Computed values

We ran at 0 K, r2SCAN on BaAl(BO₃)F₂ (BABF) (#190) and found that its largest clamped Pockels coefficient r is 1.18 pm/V, its clamped n³r in the best direction is 5.3 pm/V and its largest clamped n³r over the permittivity along the field is 0.60 pm/V.

We ran at 0 K, PBEsol on BaNH (barium imide) (#107) and found that its largest clamped Pockels coefficient r is 11.54 pm/V, its largest clamped n³r is 130.0 pm/V and its largest clamped n³r over the permittivity along the field is 7.83 pm/V.

When MoO₃·2H₂O (#1) is calculated with at 0 K, r2SCAN+rVV10, the largest clamped Pockels coefficient r is 93.73 pm/V, the largest clamped n³r is 703.8 pm/V and the clamped n³r over the permittivity along the field in the best direction is 31.59 pm/V.

We ran at 0 K, r2SCAN+rVV10 on Cs₂GeI₃Cl (#36) and found that its largest clamped Pockels coefficient r is 35.10 pm/V, its clamped n³r in the best direction is 291.7 pm/V and its largest clamped n³r over the permittivity along the field is 30.45 pm/V.

When K₃SbSe₃S (#161) is calculated with at 0 K, r2SCAN, the largest clamped Pockels coefficient r is 6.29 pm/V, the largest clamped n³r is 52.2 pm/V and the largest clamped n³r over the permittivity along the field is 7.08 pm/V.

When CsGeF₃ (#160) is calculated with at 0 K, r2SCAN, the largest clamped Pockels coefficient r is 2.64 pm/V, the clamped n³r in the best direction is 10.1 pm/V and the largest clamped n³r over the permittivity along the field is 0.93 pm/V.

When RbZn2(BO3)Br2 (R32) is calculated with at 0 K, r2SCAN, the largest clamped Pockels coefficient r is 0.49 pm/V, the clamped n³r in the best direction is 1.9 pm/V and the largest clamped n³r over the permittivity along the field is 0.44 pm/V.

When LiSbP2Se6 (P21) is calculated with at 0 K, r2SCAN+rVV10, the largest clamped Pockels coefficient r is 8.38 pm/V, the clamped n³r in the best direction is 185.9 pm/V and the largest clamped n³r over the permittivity along the field is 6.34 pm/V.

When LiLaSiS₄ (#40) is calculated with at 0 K, r2SCAN+rVV10, the largest clamped Pockels coefficient r is 2.86 pm/V, the clamped n³r in the best direction is 33.9 pm/V and the largest clamped n³r over the permittivity along the field is 3.12 pm/V.

We ran at 0 K, r2SCAN on CsZn₂AsTe (#107) and found that its largest clamped Pockels coefficient r is 2.08 pm/V, its largest clamped n³r is 27.3 pm/V and its largest clamped n³r over the permittivity along the field is 2.77 pm/V.

We ran at 0 K, r2SCAN on AgGaSiSe₄ (#82) and found that its largest clamped Pockels coefficient r is 5.17 pm/V, its largest clamped n³r is 86.6 pm/V and its clamped n³r over the permittivity along the field in the best direction is 9.38 pm/V.

We ran at 0 K, r2SCAN on K₂BaSnTe₄ (#121) and found that its largest clamped Pockels coefficient r is 5.79 pm/V, its clamped n³r in the best direction is 83.9 pm/V and its largest clamped n³r over the permittivity along the field is 7.69 pm/V.

When chalcopyrite lithium gallium telluride is calculated with at 0 K, r2SCAN, the largest clamped Pockels coefficient r is 5.36 pm/V, the largest clamped n³r is 91.2 pm/V and the clamped n³r over the permittivity along the field in the best direction is 10.13 pm/V.

We ran at 0 K, r2SCAN on NaIrPbH6 (F-43m) and found that its largest clamped Pockels coefficient r is 26.43 pm/V, its clamped n³r in the best direction is 304.4 pm/V and its largest clamped n³r over the permittivity along the field is 12.79 pm/V.

We ran at 0 K, r2SCAN on RbBa(CO3)F (Imm2) and found that its largest clamped Pockels coefficient r is 4.96 pm/V, its clamped n³r in the best direction is 19.0 pm/V and its largest clamped n³r over the permittivity along the field is 2.43 pm/V.

When SrPbB₈O₁₄ (#6) is calculated with at 0 K, r2SCAN, the largest clamped Pockels coefficient r is 2.68 pm/V, the clamped n³r in the best direction is 16.5 pm/V and the largest clamped n³r over the permittivity along the field is 1.27 pm/V.

When Zn₁₄As₂S₁₇ (#8) is calculated with at 0 K, r2SCAN+rVV10, the largest clamped Pockels coefficient r is 11.90 pm/V, the clamped n³r in the best direction is 192.6 pm/V and the largest clamped n³r over the permittivity along the field is 18.64 pm/V.

We ran at 0 K, r2SCAN+rVV10 on Zn₄SbPI₂ (#82) and found that its largest clamped Pockels coefficient r is 9.22 pm/V, its clamped n³r in the best direction is 174.0 pm/V and its largest clamped n³r over the permittivity along the field is 14.17 pm/V.

We ran at 0 K, the Pockels tensor on Rb2Br3ClF2 (P4/nmm) and found that its largest clamped Pockels coefficient r is 0.00 pm/V, its largest clamped n³r over the permittivity along the field is 0.00 pm/V and its clamped n³r in the best direction is 0.0 pm/V.

When β-calcium tetraborate is calculated with at 0 K, r2SCAN, the largest clamped Pockels coefficient r is 1.25 pm/V, the clamped n³r in the best direction is 6.6 pm/V and the largest clamped n³r over the permittivity along the field is 0.64 pm/V.

When Ba₂SrTaO₅(OH) (#1) is calculated with at 0 K, r2SCAN, the largest clamped Pockels coefficient r is 5.78 pm/V, the clamped n³r in the best direction is 41.9 pm/V and the largest clamped n³r over the permittivity along the field is 1.90 pm/V.

We ran at 0 K, r2SCAN+rVV10 on InGeCl₃ (#160) and found that its largest clamped Pockels coefficient r is 34.20 pm/V, its clamped n³r in the best direction is 329.2 pm/V and its largest clamped n³r over the permittivity along the field is 16.44 pm/V.

When LaBi(BO₃)₂ (#1) is calculated with at 0 K, r2SCAN, the largest clamped Pockels coefficient r is 8.12 pm/V, the clamped n³r in the best direction is 61.5 pm/V and the largest clamped n³r over the permittivity along the field is 3.49 pm/V.

We ran at 0 K, r2SCAN on La5LuF18 (P1) and found that its largest clamped Pockels coefficient r is 1.27 pm/V, its clamped n³r in the best direction is 5.8 pm/V and its largest clamped n³r over the permittivity along the field is 0.37 pm/V.

When CsMoO3F (Cm) is calculated with at 0 K, r2SCAN, the largest clamped Pockels coefficient r is 17.57 pm/V, the clamped n³r in the best direction is 125.4 pm/V and the largest clamped n³r over the permittivity along the field is 12.75 pm/V.

We ran at 0 K, r2SCAN+rVV10 on CsBiP₂Se₆ (#4) and found that its largest clamped Pockels coefficient r is 24.08 pm/V, its clamped n³r in the best direction is 472.9 pm/V and its largest clamped n³r over the permittivity along the field is 27.48 pm/V.

We ran at 0 K, r2SCAN on BaI₂ (barium iodide) (#31) and found that its largest clamped Pockels coefficient r is 4.74 pm/V, its largest clamped n³r is 29.8 pm/V and its largest clamped n³r over the permittivity along the field is 4.31 pm/V.

When Ca3La(BO3)3 (Ama2) is calculated with at 0 K, r2SCAN, the largest clamped Pockels coefficient r is 3.35 pm/V, the clamped n³r in the best direction is 17.0 pm/V and the largest clamped n³r over the permittivity along the field is 1.26 pm/V.

We ran at 0 K, r2SCAN on SrSnGeSe₃S (#40) and found that its largest clamped Pockels coefficient r is 27.59 pm/V, its largest clamped n³r is 517.1 pm/V and its largest clamped n³r over the permittivity along the field is 26.87 pm/V.

We ran at 0 K, r2SCAN on Ag₂TaNbO₆ (#146) and found that its largest clamped Pockels coefficient r is 49.52 pm/V, its clamped n³r in the best direction is 717.6 pm/V and its largest clamped n³r over the permittivity along the field is 10.49 pm/V.

We ran at 0 K, r2SCAN+rVV10 on Zn4Sb2S7 (Cm) and found that its largest clamped Pockels coefficient r is 37.60 pm/V, its clamped n³r in the best direction is 849.9 pm/V and its largest clamped n³r over the permittivity along the field is 34.68 pm/V.

We ran at 0 K, r2SCAN on W2O3(BO3)2 (Pc) and found that its largest clamped Pockels coefficient r is 16.65 pm/V, its largest clamped n³r is 96.6 pm/V and its clamped n³r over the permittivity along the field in the best direction is 14.72 pm/V.